DFT results

formula & symmetry & functional & result \\
\hline
Sn2AsSe & I4_1/amd, tetragonal & r2SCAN+rVV10 & V_zz(Sn) -9.34 ×10²¹ V/m²; asymmetry parameter η of the Sn EFG tensor 0.53; V_zz(As) -6.03 ×10²¹ V/m²; asymmetry parameter η of the As EFG tensor 0.00; magnitude of the As quadrupole coupling constant 45.3 MHz; highest pure quadrupole resonance frequency of arsenic 22.7 MHz \\
RbCdScS3 & P2_1/m, monoclinic & r2SCAN+rVV10 & V_zz(Rb) 1.94 ×10²¹ V/m²; asymmetry parameter η of the Rb EFG tensor 0.92; magnitude of the Rb quadrupole coupling constant 6.28 MHz; highest pure quadrupole resonance frequency of rubidium 3.56 MHz; V_zz(Cd) -5.49 ×10²¹ V/m²; asymmetry parameter η of the Cd EFG tensor 0.80 \\
CaRhPdGe2 & I-4m2, tetragonal & r2SCAN & V_zz(Ca) -0.98 ×10²¹ V/m²; asymmetry parameter η of the Ca EFG tensor 0.00; magnitude of the Ca quadrupole coupling constant 0.967 MHz; highest pure quadrupole resonance frequency of calcium 0.207 MHz; V_zz(Rh) -2.74 ×10²¹ V/m²; asymmetry parameter η of the Rh EFG tensor 0.00 \\
BaTeSe4 & C2/c, monoclinic & r2SCAN+rVV10 & V_zz(Ba) -8.15 ×10²¹ V/m²; asymmetry parameter η of the Ba EFG tensor 0.82; magnitude of the Ba quadrupole coupling constant 46.5 MHz; highest pure quadrupole resonance frequency of barium 25.7 MHz; V_zz(Te) -109 ×10²¹ V/m²; asymmetry parameter η of the Te EFG tensor 0.02 \\
K3FeAs2 & Ibam, orthorhombic & r2SCAN+rVV10 & V_zz(Fe) -0.77 ×10²¹ V/m²; asymmetry parameter η of the Fe EFG tensor 0.77; V_zz(As) -5.20 ×10²¹ V/m²; asymmetry parameter η of the As EFG tensor 0.19; magnitude of the As quadrupole coupling constant 39.1 MHz; highest pure quadrupole resonance frequency of arsenic 19.7 MHz \\
TlGdW2O8 & C2/c & r2SCAN & V_zz(Tl) -2.17 ×10²¹ V/m²; asymmetry parameter η of the Tl EFG tensor 0.53; V_zz(Gd) 11.8 ×10²¹ V/m²; asymmetry parameter η of the Gd EFG tensor 0.40; magnitude of the Gd quadrupole coupling constant 362 MHz; highest pure quadrupole resonance frequency of gadolinium 186 MHz \\
Na2BePH & P2_1/m, monoclinic & r2SCAN & V_zz(H) 0.85 ×10²¹ V/m²; asymmetry parameter η of the H EFG tensor 0.09; magnitude of the H quadrupole coupling constant 0.059 MHz; highest pure quadrupole resonance frequency of hydrogen 0.046 MHz \\
Mg8GaAl2 & Immm, orthorhombic & r2SCAN & V_zz(Ga) -3.79 ×10²¹ V/m²; asymmetry parameter η of the Ga EFG tensor 0.79; magnitude of the Ga quadrupole coupling constant 15.7 MHz; highest pure quadrupole resonance frequency of gallium 8.62 MHz; V_zz(Al) -0.51 ×10²¹ V/m²; asymmetry parameter η of the Al EFG tensor 0.81 \\
Ag2CuP2O7 & C2/c, monoclinic & r2SCAN+U & V_zz(Ag) -8.33 ×10²¹ V/m²; asymmetry parameter η of the Ag EFG tensor 0.55; V_zz(Cu) -10.7 ×10²¹ V/m²; asymmetry parameter η of the Cu EFG tensor 0.03; magnitude of the Cu quadrupole coupling constant 57.1 MHz; highest pure quadrupole resonance frequency of copper 28.5 MHz \\
NiPtP & Pmn2_1, orthorhombic & r2SCAN & V_zz(Ni) -1.17 ×10²¹ V/m²; asymmetry parameter η of the Ni EFG tensor 0.31; magnitude of the Ni quadrupole coupling constant 4.60 MHz; highest pure quadrupole resonance frequency of nickel 2.34 MHz; V_zz(P) -1.51 ×10²¹ V/m²; asymmetry parameter η of the P EFG tensor 0.03 \\
Sr4Bi2S & I4/mmm, tetragonal & r2SCAN+rVV10 & V_zz(Bi) -27.7 ×10²¹ V/m²; asymmetry parameter η of the Bi EFG tensor 0.00; magnitude of the Bi quadrupole coupling constant 282 MHz; highest pure quadrupole resonance frequency of bismuth 47.0 MHz; V_zz(S) 4.62 ×10²¹ V/m²; asymmetry parameter η of the S EFG tensor 0.00 \\
Rh3Si7 & Im-3m & r2SCAN & V_zz(Rh) -1.59 ×10²¹ V/m²; asymmetry parameter η of the Rh EFG tensor 0.00 \\